With r²SCAN with a full core hole, we obtain for an O atom (neighbours In at 2.13 Å (which has 5 O), In at 2.15 Å (6 O), In at 2.16 Å (6 O)) in amorphous InGaZnO4 of low density (5.24 g/cm³) (defect-free, quenched sample 2, 1 eV broadening, energy scale calibrated to ZnO's measured peak) (remark: not checked against measurements; a learned potential made the glass) an absolute height of the 1st of 3 peaks in the oxygen K-edge absorption spectrum of 1.22 Mb, a X-ray absorption cross-section σ at the 2nd of 3 O K-edge peaks of 0.69 Mb and an O K-edge XANES intensity at the top of peak 3 of 3 (as a cross section) of 0.48 Mb.